Formula  Space group  System  Functional  Remark  Result
YF<sub>3</sub> (010) with one YF<sub>3</sub> unit added  -  reaction YCl2* + F* + HCl(g) → YCl3* + HF(g) at the added Y atom (originally bonded to 6 F), 1.66 nm² slab cell  ωB97M-V//r²SCAN+rVV10  not checked against measurements; a state may be metastable  reaction energy of the ligand's uptake 0.21 eV
O interstitial near the amorphous HfO<sub>2</sub>/amorphous InGa<sub>3</sub>Zn<sub>2</sub>O<sub>8</sub> interface  -  located 2.5 Å from interface 1 within a-HfO<sub>2</sub>, at q = +2 bonded to 2 Hf + 1 O, at q = -2 bonded to 3 Hf + 1 Zn  r2SCAN  one site in one model; a metastable level in HSE06; the glass itself may hold the carrier; includes a wider rearrangement of the stack; the defect moves or rebonds away from this site; the same calculation in HSE06 missed its lab check  transition level above valence band of amorphous InGa3Zn2O8 (-1/-2) 1.29 eV
β-silicon nitride  P6<sub>3</sub>/m, hexagonal  Ir in an interstitial position (Ir<sub>i</sub>), charge -2, spin 1/2, about C3h symmetry, nucleus: Si with 4 N at 1.71 to 1.74 Å, 3.98 Å from the atom with the most spin, mean of 6 alike  DD-PBE0 on HSE06 geometries  this charge is never the stable one  net spin on the atom (in its Voronoi cell) 0.002 electrons
V segregant at the N-terminated Cu(111)/TiN(111) coincidence interface  -  one impurity atom per 0.66 nm², near-coincidence match of 4:3 surface cells, in-plane rotation 30°, misfit accommodated by straining TiN -2.4% and -2.4%  r2SCAN  not checked against measurements; an idealized interface, with no sites tried inside the TiN; the two sides sheared, so it depends on the coverage  free-surface segregation energy from a substitutional site in bulk Cu (negative if bound) (solute on the TiN fracture surface) -3.50 eV
cubic scandia  -  defect pair of a F atom occupying an O lattice site and a N atom occupying an O lattice site (F<sub>O</sub>–N<sub>O</sub>), charge 0, atom: Sc with 1 N at 2.03 Å, 4 O at 2.03 to 2.21 Å and 1 F at 2.33 Å, 2.0 Å from the defect  HSE06 ΔSCF on r²SCAN geometries  such values missed their lab check, which had only other elements  core-level Sc 2p binding-energy shift (relative to the same site in the perfect crystal) -0.62 eV; core-level Sc 2p binding-energy shift (relative to the mean over Sc's sites in the perfect crystal) -0.65 eV
Ta4N3  I4/mmm  H trapped at a vacancy of N, the lowest of the inequivalent N sites  RPBE on rescaled r²SCAN geometries  not checked against measurements; a site further from the vacancy may bind it more  log10 of the vacancies per host atom needed to trap half of the H (100 °C) 0.6; log10 of the vacancies per host atom needed to trap half of the H (400 °C) 0.1; log10 of the vacancies per host atom needed to trap half of the H (800 °C) -0.1
amorphous indium-gallium oxide (2:1 In:Ga)  -  O atom (bonded to 2 In and 1 Ga at 1.86 to 2.11 Å), defect-free, melt-quenched sample 6  LAK on r²SCAN geometries  such values missed their lab check; a learned potential made the glass  quadrupole coupling C_Q of ¹⁷O 4.32 MHz
amorphous phase of In-Ga-Zn-O with 1:4:1 cation stoichiometry  -  O atom (bonded to 1 In, 1 Ga and 1 Zn; 3.51 Å from the defect) at an O vacancy holding two H (charge +2; as one H on metal and a hydroxyl; the missing O was bonded to 2 Ga and 1 Zn; nearest metals Ga at 1.9 Å, Ga at 2.2 Å, Zn at 2.6 Å, Ga at 3.0 Å and Ga at 3.6 Å)  HSE06 on r²SCAN geometries  such values missed their lab check; a learned potential made the glass  quadrupole coupling C_Q of ¹⁷O 6.07 MHz
AlH(N(CH<sub>3</sub>)<sub>2</sub>)* → AlH* + N(CH<sub>3</sub>)<sub>2</sub>* on the Al-terminated Ni<sub>2</sub>Al<sub>3</sub>(10-11) surface  -  -  r²SCAN+rVV10//rev-vdW-DF2  the same calculation in rev-vdW-DF2 missed its lab check  activation barrier from the adsorbed reactant 0.78 eV
Al<sub>2</sub>O<sub>3</sub> (amorphous, bare surface)  -  Ti atom (bonded to 4 Cl, and to 2 O of the surface) of intact adsorbed TiCl4, adsorbate coverage of 0.90 per nm²  PBEsol ΔSCF on r²SCAN+rVV10 geometries  its lab check passed, but had no case like this; one small patch, and a learned potential made the glass; its calibration, in a metal, may not carry over; at best metastable, as a reacted form is lower; less sure, as electrons probably drifted into a level that the hole pulls down; less sure for a transition metal in a compound  core-level Ti 2p3/2 binding energy (from the vacuum level of the adsorbate-free surface, calibrated to one measured line) 463.65 eV
rutile titanium dioxide  -  Tc atom occupying a Ti lattice site (Tc<sub>Ti</sub>), charge -1, spin 1, about D2h symmetry, nucleus: O with 3 Ti at 1.93 to 1.99 Å, 5.39 Å from the atom with the most spin, mean of 4 alike  r²SCAN on HSE06 geometries  the sign means little, as η is near 1  quadrupole coupling eQVzz/h of ¹⁷O 1.32 MHz
amorphous GeSe2  -  reaction Ge-Se + H2O → Ge-OH + H-Se of one molecule with one Ge-Se bond, at one 2.34 Å bond picked for a low transition state, with the attacked Ge bonded to 4 Se, and the leaving Se to 2 Ge at an angle of 103° to the bond  r²SCAN+rVV10  a learned potential made the glass; the highest of 2 saddles; rough, as the saddle's unstable mode wasn't resolved  zero-point correction to the transition-state energy (relative to the free gas and the empty glass) 0.04 eV
zinc-blende gallium arsenide  F-43m, cubic  Pt in an interstitial position (Pt<sub>i</sub>), charge +1, spin 1/2, about C1 symmetry, nucleus: Ga with 4 As at 2.44 to 2.46 Å, 2.44 Å from the atom with the most spin  DD-PBE0 on HSE06 geometries  -  net spin on the atom (in its Voronoi cell) 0.001 electrons
fluorine substituting for oxygen in amorphous indium gallium oxide with In:Ga = 1:2  -  on O site, pre-defect bond distances to Ga/In/In = 1.78/2.05/2.12 Å  DD-PBE0  a learned potential made the glass; not checked against measurements; one site in one model  Fermi level, counted upwards from the conduction band minimum, at which the ion takes two electrons and parts into a neutral O vacancy and a distant ion (charge +1) -0.18 eV
amorphous In-Ga-Zn oxide (In:Ga:Zn = 3:2:1)  -  In atom (bonded to 6 O; 3.20 Å from the defect) at an O vacancy holding two H (charge +2; as one H on metal and a hydroxyl; the missing O was bonded to 2 In and 2 Ga; nearest metals Ga at 1.7 Å, In at 2.3 Å, In at 2.4 Å, Ga at 2.6 Å and In at 3.5 Å)  HSE06 on r²SCAN geometries  such values missed their lab check, which had only other elements; a learned potential made the glass  quadrupole coupling C_Q of ¹¹⁵In 231 MHz
tetragonal BaTiO3  P4mm  Gd on Ba's site  r2SCAN  the perfect host is probably unstable at 0 K  distance from the Gd atom to its nearest neighbour, O (charge +1) 2.34 Å; displacement of the Gd atom from the lattice site (charge +1) 0.47 Å
amorphous indium-zinc oxide (1:1 In:Zn)  -  O atom (neighbours Zn at 1.98 Å (which has 4 O), Zn at 2.00 Å (4 O), In at 2.10 Å (4 O), In at 2.39 Å (6 O)), defect-free, melt-quenched sample 6  LAK ΔSCF on r²SCAN geometries  not checked against measurements; a learned potential made the glass  core-level O 1s binding-energy shift (relative to its element's mean in the defect-free film) 0.42 eV
H_fcc/Ru(0001) at θ_H = 1  -  Al atom (bonded to H and 2 C, and to 2 Ru of the surface) of intact adsorbed AlHMe2, adsorbate coverage of 0.99 per nm²  PBEsol ΔSCF on r²SCAN+rVV10 geometries  its lab check passed, but had no case like this; its calibration, in a metal, may not carry over; a bond of the surface opens  core-level Al 2p3/2 binding energy (from the Fermi level, calibrated to one measured line) 72.46 eV
a Si dangling bond (backed by two Si and one O) with added O near the interface of Al2O3 on Si(001)  -  0.6 Å into the Si from interface 2, the lower (001) face of Si against Al2O3  HISS  one site in one model; shallow levels aren't counted; a lower structure may be missing; the passivant also bonds to other atoms  stable charge across the gap of Si -1 e
Cd-site-doped CdTe (F-43m) with 2.3×10²⁰ Na atoms per cm³ (1.56% of that sublattice)  -  ordered neutral dopants, lattice constants fixed at pristine r2SCAN+rVV10 values  r2SCAN  the same calculation in HSE06 missed its lab check  change from spin-orbit coupling in the optical effective mass (undoped host with as many holes in rigid bands) 2 %
amorphous Zr2Al2O7  -  reaction Zr-O + H2 → Zr-H + H-O of one molecule with one Zr-O bond, at one 2.12 Å bond picked for a low transition state, with the attacked Zr bonded to 6 O, and the leaving O to 2 Al and 1 Zr at angles of 108° and 130° to the bond  r²SCAN+rVV10  this method missed its lab check on reaction energies; a learned potential made the glass; other bonds change too; the search is unsure in glasses with a metal; the attacked bond doesn't fully break  free energy of reaction (each gas at 1 bar, 25 °C) 1.63 eV; free energy of reaction (each gas at 1 bar, 400 °C) 2.14 eV; free energy of reaction (each gas at 1 bar, 900 °C) 2.82 eV
amorphous phase of In-Ga-Zn-O with 5:1:6 cation stoichiometry  -  Zn atom (bonded to 4 O; 2.63 Å from the defect) at interstitial H (charge -1; as H on metal; nearest metals In at 1.8 Å, Ga at 2.2 Å, Zn at 2.6 Å, Zn at 2.7 Å and Ga at 2.9 Å)  r2SCAN  not checked against measurements; a learned potential made the glass; usually not the lowest form at this charge; without the cell's charged background, about 0.2 eV higher per unit of positive charge; with the core hole its sign may differ  initial-state Zn 1s binding-energy shift (relative to its element's mean in the defect-free film) -0.12 eV; initial-state Zn 1s binding-energy shift (relative to the same atom without the defect) -0.04 eV
clean C54 TiSi<sub>2</sub>(001) surface  -  Cl atom (in Cl3Mo; bonded to Mo) of reacted MoCl5 (split into Cl3Mo (on Si and Ti) and 2 × Cl (on Ti)), adsorbate coverage of 0.64 per nm²  r²SCAN+rVV10  the thin slab distorts; the surface is metastable, as it has a lower form; may be in another magnetic state; other products may be lower  bond length Cl-Mo 2.35 Å; height above the adsorbate-free surface's top heavy atom 3.8 Å
AlSb (aluminum antimonide)  F-43m, cubic  Si_Sb substitutional defect at a 30° Shockley partial with Al core, Burgers vector 1/6⟨112⟩, line along ⟨110⟩, glide plane (111), core structure: glide set, with its core atoms paired along the line, one defect per 17.5 Å of line  r2SCAN  this method missed its lab check in Si; only the best place tried, as it's hardly bound or is repelled; includes the potential of a charged line, which depends on the cell  binding energy to the dislocation (positive if they attract, charge -1) -0.05 eV
chlorine-terminated silicon (100) in the 2×1 reconstruction (one Cl at each end of every dimer)  -  one impact of a neutral 25 eV H atom, impinging along the normal, aimed 0.1 Å from the highest Si, with the line 0.75 Å from an Cl atom 1.9 Å over the top and 0.10 Å from an Si atom in the top level, surface at 0 K, at maximum projectile force  PBEsol on r²SCAN geometries  not checked against measurements; one trajectory, not a mean  potential energy (relative to the slab at rest and the projectile far away) 14.25 eV
clean AlN(10-10) slab  -  surface Al atom (bonded to 3 N, and to F of the adsorbate; 0.8 Å below the adsorbate-free surface's top heavy atom; one of 3 alike) beside reacted F2 (split into 2 × F (on Al)), adsorbate coverage of 1.08 per nm²  r²SCAN on r²SCAN+rVV10 geometries  other products may be lower  Bader charge of Al (ground state) 2.43 e; Bader charge of Al (with the core hole, counting its charge) 2.77 e; range of the initial-state Al 2p3/2 shifts over the like atoms (highest less lowest) 0.20 eV
gas-phase protolysis of Si(CH<sub>3</sub>)<sub>3</sub>(N(CH<sub>3</sub>)<sub>2</sub>) by CH<sub>3</sub>CH<sub>2</sub>OH to Si(CH<sub>3</sub>)<sub>3</sub>(OCH<sub>2</sub>CH<sub>3</sub>) + HN(CH<sub>3</sub>)<sub>2</sub>  -  -  PBE0-D3(BJ)//ωB97X-D3(BJ)  -  reaction enthalpy at 298 K -47.9 kJ/mol
bare Cu(111) surface  -  one impact of a neutral 25 eV Xe atom, θ = 0° from the surface normal, impact parameters b<sub>1</sub> = 0.71 Å and b<sub>2</sub> = 1.90 Å (both top-layer Cu), T<sub>slab</sub> = 0 K, depth = 0 at the topmost host atom, negative above  r²SCAN molecular dynamics  one trajectory, not a mean  kinetic energy of the slab (at 520.6 fs) 3.28 eV
decomposition of CH<sub>3</sub>CH<sub>2</sub>CH* into CH<sub>3</sub>CH<sub>2</sub>C* and H* over the Mo/Si-terminated (110) facet of MoSi<sub>2</sub> in its tetragonal phase  -  -  harmonic transition-state theory on optB88-vdW//rev-vdW-DF2  the same calculation in rev-vdW-DF2 missed its lab check on barriers  log10 of the forward rate constant in s⁻¹ (200 °C) 12.3; log10 of the forward rate constant in s⁻¹ (300 °C) 12.5; log10 of the forward rate constant in s⁻¹ (400 °C) 12.7; log10 of the backward rate constant in s⁻¹ (300 °C, per site at unit coverages) 6.9
splitting of the germanium model compound Ge(GeH<sub>3</sub>)<sub>3</sub>-GeH<sub>3</sub> at the Ge-Ge bond by the NH<sub>2</sub>O⁻ anion in water  -  explicit solvation by 3 extra waters, 1 molar etchant, direct channel, not via an adduct  ωB97M-V/SMD//B3LYP-D4  this method missed its lab check; the change with temperature is unreliable; ωB97M-V's barriers for Ge and SiGe are far above those from measured etch rates  Gibbs energy barrier at 80 °C (largest rise from the reactants or any minimum reached first) 140.6 kJ/mol; log10 of the Eyring rate per bond in s⁻¹ (80 °C, 1 mol/L of etchant) -7.9
the aqueous half-reaction [Ni(NH3)4(H2O)2]³⁺ + e⁻ ⇌ [Ni(NH3)4(H2O)2]²⁺  -  -  r²SCAN-D4/SMD//B3LYP-D4 with no outer waters and a literature proton hydration energy  the same calculation in ωB97M-V/SMD missed its lab check; the method's mean absolute error on like measurements is 0.26 V  standard reduction potential vs SHE 1.35 V
the gas-phase ion-pair formation e⁻ + Ta(vinyl)F4 → Ta(vinyl)F3⁺ + F⁻ + e⁻  -  -  CCSD(T)//ωB97X-D3(BJ)  not checked against measurements  thermochemical threshold energy at 0 K 9.70 eV